Computed values

Y₅ScAl₂O₂ (space group Amm2)
functional: DFT (r2SCAN)
remark: doubtful: it includes the strain energy of another functional's geometry
enthalpy of formation: -1.5 eV atom⁻¹

Co₃As (space group Pm3̄n)
functional: DFT (r2SCAN)
enthalpy of formation: 0.1 eV atom⁻¹

beta-SnS, -1% (010) biaxial strain
functional: LMBJ
conduction-band effective mass: 0.27 m_e
experimental value: unstrained SnS (orthorhombic, Pnma): electron mass = 0.45 m_e (density-of-states)

La3Cu3Bi4 (space group I-43d), -1% uniaxial strain along [110]
functional: hybrid DFT (HSE06)
theoretical minimum direct band gap: 0.575 eV

C14 PuOs₂
functional: DFT (r2SCAN)
remark: doubtful
enthalpy of formation: -0.2 eV atom⁻¹

Ag3Pd3Sn2 (space group R3m)
functional: TPSS
electronic density of states near the Fermi level (within about 0.2 eV): 0.332 states/eV per atom

Cs₂MgClI₃ (space group Immm)
functional: PET-OMat-S (machine-learned potential)
lowest zone-centre optic mode frequency (negative when imaginary): 25.76 1/cm

Pb₂Nb₂O₇ (space group C2/m)
functional: DFT (PBEsol)
enthalpy of formation: -2.2 eV atom⁻¹

W2Fe3Si (space group P63/mmc), spins 120° order
functional: AM05
maximum spin magnetic moment on a single atom: 0.959 μ_B
energy relative to the FM-initialized state: 73.73 meV per Fe atom

Na₂MnF₄ (space group Fmmm)
functional: hybrid DFT (HSE06)
net magnetization: 0.0 Bohr magnetons per atom

ScNbO₄ (space group Cmmm)
functional: hybrid DFT (HSE06)
remark: doubtful: it includes the strain energy of another functional's geometry
enthalpy of formation: -3.2 eV atom⁻¹

Cu₂HgSiSeTe₃ (space group Cc)
functional: DFT (r2SCAN)
mass density: 6.276 g/cm³
average nearest-neighbour interatomic distance: 2.497 angstrom
lattice parameter a: 12.01 angstrom
unit-cell parameter b: 8.395 angstrom
lattice constant c: 8.583 angstrom
β (conventional cell): 90.20 deg

GeZrO₃ (space group R3m)
functional: r2SCAN0
average volume per atom: 14 Å^3/atom

CrIrGa (space group P3m1)
functional: DFT-LDA
remark: doubtful
electronic density of states near the Fermi level (within about 0.2 eV): 0.745 states/eV per atom
spin polarization near the Fermi level: 64.78 %
maximum spin magnetic moment on a single atom: 2.458 μ_B

ordered PbS₀.₂₅Se₀.₅Te₀.₂₅ (space group Cmme)
functional: DFT (r2SCAN)
enthalpy of formation: -0.6 eV atom⁻¹

Ca₃Mg₂Cu₂As₄ (space group P3̄m1)
functional: DFT (r2SCAN)
average volume per atom: 21 Å^3/atom